Task: estimate the HSE06 result for La2Tc3O9 (C2/c).
Answer: highest magnetic moment on any atom 1.61 Bohr magnetons, volume magnetization μ0M 0.00 T and FM stabilisation energy against the most favourable competing order -290 meV per magnetic atom

Q: What does r²SCANh give for Mg2TaN3 (Fddd)?
A: The computed VBM–CBM gap is 2.2 eV.

Q: What does r²SCAN+U give for Mg3Fe9O16 (P1)?
A: The average volume per atom is 11 A^3/atom.

Q: What does r²SCAN+U+rVV10 give for Bi2Fe2O5 (Pnma)?
A: The density ρ is 8.19 g/cc and the energy relative to competing phases is 115 meV per atom.

Task: estimate the r²SCAN+U result for LiZn2CoMn2O8 (P4_32_12) (remark: the magnetic order is undecided).
Answer: total magnetic moment per atom 0.0 μB per atom

Q: What does r²SCAN give for Co6Ni4Pd3Cu11 (P4mm)?
A: The formation enthalpy is 0.0 eV/atom.

Q: What does r²SCAN give for the (10-17) surface of MgScHfTiO6 (R3) (remark: may be polar)?
A: The specific surface energy is 1.5 J/m2.

Task: estimate the r²SCAN result for Ca2Fe3Si4 (Cmcm) (remark: the magnetic order is undecided).
Answer: highest magnetic moment on any atom 2.41 Bohr magnetons, volume magnetization μ0M 0.52 T, Fermi-level spin polarization magnitude 19 % and FM stabilisation energy against the most favourable competing order 3 meV per magnetic atom

Q: What does r²SCAN+U give for BaTi2O4 (Amm2)?
A: The density ρ is 5.61 g/cc, the energy relative to competing phases is 44 meV per atom and the density of states at the Fermi level is 0.06 per eV per atom.

Task: estimate the HSEsol result for Cu4SiTe4 (P222_1).
Answer: density ρ 6.52 g/cc and energy relative to competing phases 101 meV per atom

Task: estimate the r²SCAN+U result for CuOsO3 (I4_122) (spin-unpolarized).
Answer: average volume per atom 13 A^3/atom

Q: What does r²SCAN+U give for LiNi2O(PO4) (Cc)?
A: The modulus of rigidity is 66 GPa and the Young's modulus is 171 GPa.

Task: estimate the r²SCAN result for the (102) surface of Y2Fe3RhGe4 (P-4m2).
Answer: specific surface energy 1.4 J/m2

Q: What does r²SCAN give for CaAgSe2 (P1)?
A: The formation enthalpy is -1.2 eV/atom.

Q: What does r²SCAN give for Cs3MgInSn3 (P21/m)?
A: The average volume per atom is 46 A^3/atom.

Task: estimate the r²SCAN+U result for NiSi2O5 (Pbcn).
Answer: average volume per atom 12 A^3/atom

Task: estimate the r²SCAN+rVV10 result for LaCdAsO (P4/nmm).
Answer: formation enthalpy -2.0 eV/atom

Q: What does r²SCAN+DMFT at 600 K with a fixed double counting, paramagnetic give for Co3RhBi4 (P-3m1) (double counting: fixed, bands: r2scan, kelvin: 600)?
A: The paramagnetic DMFT band gap is 0.0 eV, the largest long-lived local moment of the paramagnet along a single axis from dynamical mean-field theory is 0.67 Bohr magnetons and the maximum root-mean-square z component of the instantaneous local moment in DMFT is 1.50 Bohr magnetons.

Q: What does r²SCAN give for TiGeF6 (P213)?
A: The formation enthalpy is -3.1 eV/atom.

Q: What does r²SCAN+rVV10 give for HgBe3O4 (I-4m2)?
A: The formation enthalpy is -2.2 eV/atom.

Task: estimate the r²SCAN result for Nb2Cr4C3 (Pnma).
Answer: highest magnetic moment on any atom 2.04 Bohr magnetons, volume magnetization μ0M 0.00 T and Fermi-level spin polarization magnitude 0.00 %

Task: estimate the r²SCAN result for manganese disilicide (I4/mmm).
Answer: average volume per atom 12 A^3/atom

Q: What does r²SCAN give for Ni3Pt4 (R3)?
A: The bulk elastic modulus is 217 GPa.

Q: What does r²SCAN+rVV10 give for RuIr2O7 (P4_2/mmc) (remark: the magnetic order is undecided)?
A: The total magnetic moment per atom is 0.1 μB per atom.